Within rev-vdW-DF2, the (11-20) Bi2AlGa surface (R3m, rhombohedral) (11.2 Å film) (remark: doubtful: it includes the strain energy of another functional's geometry) is found to have a surface energy γ of 0.5 J/m^2. A slab model of the (010) surface of SnAg2Ba2 (about 13 Å thick (on the ordered crystal's own axes), with Zn for the outermost Ag) was studied in PBEsol, where its work function equals 2.7 eV. the (010) NbCuO3 surface (P-1, triclinic) (4.5 Å film) was studied in r²SCAN, where its valence band maximum below the vacuum level equals 5.6 eV. Cr substituting for Mn in MnIr2Co (P4/mmm) (1 in 8) was studied in MACE-MPA-0 (machine-learned potential), where its ΔE_sub equals 0.1 eV. the (110) Sr2P2O7 surface (C2/m, monoclinic) (17.0 Å film) was studied in SevenNet-0+D3(BJ) (machine-learned potential), where its surface energy γ equals 0.7 J/m^2. the (110) Pt2CoFe surface (Pmmm, orthorhombic) (4.3 Å film) was studied in PBEsol, where its computed energy gap equals 0.0 eV. Within rVV10, a neutral Te vacancy defect (VTe) (site 1 of 4) in Ge8SSe3Te4 (Pm, monoclinic) (32-atom cell, from the pure elements) is found to have a formation energy of 1.9 eV. Within HSE06, a neutral F vacancy defect (VF) (site 3 of 3) in SnAgF6 (P-1, triclinic) (32-atom cell, from the pure elements) (remark: doubtful: it includes the strain energy of another functional's geometry) is found to have a formation energy of 1.3 eV. Within PBEsol, a neutral N interstitial (N_i) in zinc-blende GaN (F-43m, cubic) (32-atom cell, Ga-rich) is found to have a formation energy of 6.0 eV. The (001) surface of TiNb10 (C2/m) (12.3 Å film) was studied in r²SCAN, where its work function equals 3.7 eV. Within HSE06, a slab model of the (110) surface of Ni4PtFeMn4 (about 9 Å thick (on the ordered crystal's own axes), with Co for the outermost Mn) is found to have a computed energy gap of 0.0 eV. Within r²SCAN, a (100) film of TiFePt2 (about 8 Å thick ({110} on the underlying tetragonal axes), with Ru for the outermost Fe) (remark: doubtful) is found to have an average DOS within approximately ±0.2 eV of the Fermi level of 0.648 states/eV per atom, an electron spin polarization in an energy window around EF of -28.89 % and a maximum spin magnetic moment on a single atom of 3.014 Bohr magnetons. Within PET-MAD-S 1.6 (machine-learned potential), the (0001) surface of GaP (R-3m) (6.4 Å film) is found to have a surface energy γ of 0.9 J/m^2. In the lab, GaP (F-43m) shows a surface energy of 0.94 J/m² ((110) face, fracture energy, fracture experiments). Sn replacing Zn (SnZn) in AlZnFe2 (I4/mmm, tetragonal) (1 in 9) was studied in PBEsol, where its average DOS within approximately ±0.4 eV of the Fermi level equals 0.811 states/eV per atom, its electron spin polarization in an energy window around EF equals -60.25 %, its total magnetization of the cell equals 35.6 Bohr magnetons and its maximum spin magnetic moment on a single atom equals 2.130 Bohr magnetons. Within HSE06, a neutral La vacancy defect (VLa) in Ga4Pt3IrLa2 (P-4m2, tetragonal) (30-atom cell, from the pure elements) (remark: doubtful: it includes the strain energy of another functional's geometry) is found to have a formation energy of 4.5 eV. Sn replacing Ge (SnGe) in Au6MgGe (P4/mmm, tetragonal) (1 in 4) was studied in LDA (remark: doubtful: it includes the strain energy of another functional's geometry), where its ΔE_sub equals -0.4 eV. Within r²SCAN, a neutral Fr interstitial (Fr_i) in NbFr2F6 (P-3m1, trigonal) (27-atom cell, from the pure elements) (remark: doubtful: it includes the strain energy of another functional's geometry) is found to have a formation energy of 2.6 eV. Within PBEsol, Au5Sn (R32) is found to have a computed energy gap of 0.0 eV. Experiment gives Au5Sn (R32) a band gap of 0 eV (a metal, no gap). Ir replacing Pt (IrPt) (site 2 of 4) in Pt9NbSc2 (P4/mmm, tetragonal) (1 in 18) was studied in r²SCAN, where its average DOS within approximately ±0.4 eV of the Fermi level equals 0.425 states/eV per atom. Within LDA, In replacing Mg (InMg) (13-fold site) in Ag2RhMg3 (P4/mmm, tetragonal) (1 in 12) (remark: doubtful: it includes the strain energy of another functional's geometry) is found to have a ΔE_sub of 0.0 eV. the (100) In5PAs2Sb2 surface (Imm2, orthorhombic) (4.4 Å film) was studied in HSE06, where its computed energy gap equals 2.0 eV. Within PBEsol, a neutral Rh vacancy defect (Va_Rh) in RhV2C (P63/mmc, hexagonal) (32-atom cell) is found to have an average DOS within approximately ±0.4 eV of the Fermi level of 0.780 states/eV per atom. the (110) Ga3FeSc4 surface (P4/mmm, tetragonal) (11.3 Å film) was studied in HSE06, where its computed energy gap equals 0.0 eV. Si2SSe3 (C2/m, monoclinic) was studied in PBEsol0, where its computed energy gap equals 3.6 eV. Within HSE06, La3Cu3Sb4 (I-43d) is found to have a computed largest energy gap near the Fermi level of 0.554 eV and a computed gap between the highest occupied and lowest unoccupied levels of 0.554 eV. the (001) In2RhLa surface (Cmcm, orthorhombic) (11.9 Å film) was studied in PBEsol, where its computed energy gap equals 0.0 eV. Within HSE06, the (001) Pt6Y2Si surface (C2/m, monoclinic) (11.7 Å film) (remark: doubtful: it includes the strain energy of another functional's geometry) is found to have a surface energy γ of 0.9 J/m^2. As replacing P (AsP) (next to 1 Ga and 3 In) in GaIn5P6 (P2, monoclinic) (1 in 12) was studied in r2SCAN+rVV10, where its computed largest energy gap near the Fermi level equals 1.096 eV and its computed gap between the highest occupied and lowest unoccupied levels equals 1.096 eV. GaNi2La2 (C2/c, monoclinic) was studied in r2SCAN+rVV10, where its cell volume per atom equals 20 Å^3/atom. the (010) SrHOBr surface (C2/m, monoclinic) (10.6 Å film) was studied in r2SCAN+D3(BJ), where its surface energy γ equals 0.5 J/m^2. Within WC, the (100) AlWO4 surface (Cmmm, orthorhombic) (9.5 Å film) (remark: doubtful: it includes the strain energy of another functional's geometry) is found to have a surface energy γ of 2.8 J/m^2. Within r2SCAN+D3(BJ), Ni5SiSeS (Cmcm) is found to have an average DOS within approximately ±0.4 eV of the Fermi level of 0.542 states/eV per atom and an energy of mixing ΔE_mix (reference states: Ni5SiSe2 and Ni5SiS2, both in space group I4/mmm) of -0.796 meV/atom.